According to PBEsol, SnPtSc2 (space group P4/mmm, No. 123) has a lowest optical phonon at the zone centre (negative if imaginary) of 67.84 cm⁻¹.
According to PET-OMat-S (machine-learned potential), MoBa3O6 (space group C2/m, No. 12) has a lowest optical phonon at the zone centre (negative if imaginary) of 64.68 cm⁻¹.
At the PET-OMAD-S (machine-learned potential) level, Y2MgS3 (space group P-3m1, No. 164) shows a lowest optical phonon at the zone centre (negative if imaginary) of 126.0 cm⁻¹.
At the PBEsol level, Au7In6Sb2 (space group P-3m1) shows a lowest optical phonon at the zone centre (negative if imaginary) of 18.17 cm⁻¹.
According to MACE-MPA-0 (machine-learned potential), In4AuPdSr2 (space group Amm2, No. 38) has a lowest optical phonon at the zone centre (negative if imaginary) of 51.88 cm⁻¹.
At the PBEsol level, Cu3Ag2 (space group P4/mmm, No. 123) shows a lowest optical phonon at the zone centre (negative if imaginary) of 49.15 cm⁻¹.
According to PBEsol, NiPt3Co4 (space group Immm, No. 71) has a lowest optical phonon at the zone centre (negative if imaginary) of 97.07 cm⁻¹.
At the PET-MAD-S 1.6 (machine-learned potential) level, CsAlTe2 (space group C2/c) shows a lowest optical phonon at the zone centre (negative if imaginary) of 25.95 cm⁻¹.
At the PBEsol level, Nb4GeSe8 (space group F-43m, No. 216) shows a lowest optical phonon at the zone centre (negative if imaginary) of -67.96 cm⁻¹.
At the MACE-MPA-0 (machine-learned potential) level, Mg2CdZn2Se5 (space group Imm2) shows a lowest optical phonon at the zone centre (negative if imaginary) of 41.83 cm⁻¹.
At the PBEsol level, AlAg2Ba (space group R-3m, No. 166) shows a lowest optical phonon at the zone centre (negative if imaginary) of 58.20 cm⁻¹.
According to r2SCAN, Ni3Rh4Ge (space group I4/mmm, No. 139) (remark: doubtful) has a lowest optical phonon at the zone centre (negative if imaginary) of 108.6 cm⁻¹.
At the PBEsol level, Rb2SiH5F (space group I4mm, No. 107) shows a lowest optical phonon at the zone centre (negative if imaginary) of 77.97 cm⁻¹, a mean electronic relative permittivity of 2.784, a long-wavelength refractive index (mean over directions) of 1.669 and a birefringence (extraordinary less ordinary index) of -0.037.
According to SevenNet-0 (machine-learned potential), Sr4SnP (space group P4/mmm) has a lowest optical phonon at the zone centre (negative if imaginary) of 38.80 cm⁻¹.
At the PBEsol level, Al3TiHf2 (space group P6_3/mmc, No. 194) shows a lowest optical phonon at the zone centre (negative if imaginary) of 72.50 cm⁻¹.
At the PBEsol level, chalcopyrite ZnSiSb2 shows a lowest optical phonon at the zone centre (negative if imaginary) of 52.61 cm⁻¹.
According to PBEsol, SrTiF6 (space group Fm-3m) has a lowest optical phonon at the zone centre (negative if imaginary) of 18.86 cm⁻¹.
According to SevenNet-0 (machine-learned potential), GaCr2C (space group R-3m, No. 166) has a lowest optical phonon at the zone centre (negative if imaginary) of 96.27 cm⁻¹.
According to PET-OMat-S (machine-learned potential), GaZn4Au (space group P4/mmm, No. 123) has a lowest optical phonon at the zone centre (negative if imaginary) of 55.28 cm⁻¹.
At the rVV10 level, VTeSe4 (space group C2/m, No. 12) shows a lowest optical phonon at the zone centre (negative if imaginary) of 67.80 cm⁻¹.
According to PBEsol, Cr3W2V (space group P4/mmm, No. 123) has a lowest optical phonon at the zone centre (negative if imaginary) of 94.23 cm⁻¹.
At the PBEsol level, AgAuMg2Ba (space group I4mm, No. 107) shows a lowest optical phonon at the zone centre (negative if imaginary) of 71.34 cm⁻¹.
According to PBEsol, GaWSrO5 (space group C2/c, No. 15) has a lowest optical phonon at the zone centre (negative if imaginary) of 71.75 cm⁻¹.
According to PET-OMat-S (machine-learned potential), Pd4Sr2P3 (space group I-4m2, No. 119) has a lowest optical phonon at the zone centre (negative if imaginary) of 68.48 cm⁻¹.
According to PBEsol, Tl2Cu2ZrS4 (space group C2/m) has a lowest optical phonon at the zone centre (negative if imaginary) of 32.80 cm⁻¹.
At the PBEsol level, Al5FeMn4 (space group P4/mmm, No. 123) shows a lowest optical phonon at the zone centre (negative if imaginary) of 95.93 cm⁻¹.
At the optPBE-vdW level, ZnRh2Ir (space group I4/mmm, No. 139) shows a lowest optical phonon at the zone centre (negative if imaginary) of 139.5 cm⁻¹.
At the PET-OMat-S (machine-learned potential) level, SnZnBa2 (space group P2_1/m, No. 11) shows a lowest optical phonon at the zone centre (negative if imaginary) of 35.36 cm⁻¹.
According to LDA, TlCaTeI (space group R3m, No. 160) has a lowest optical phonon at the zone centre (negative if imaginary) of 53.32 cm⁻¹.
At the SevenNet-l3i5 (machine-learned potential) level, CuKTe (space group P-6m2, No. 187) shows a lowest optical phonon at the zone centre (negative if imaginary) of 69.45 cm⁻¹.
At the PBEsol level, Mg4NbRh5 (space group P4/mmm) shows a lowest optical phonon at the zone centre (negative if imaginary) of 64.99 cm⁻¹.
At the PBEsol level, AuPtLaSi2 (space group P4/nmm, No. 129) shows a lowest optical phonon at the zone centre (negative if imaginary) of 65.41 cm⁻¹.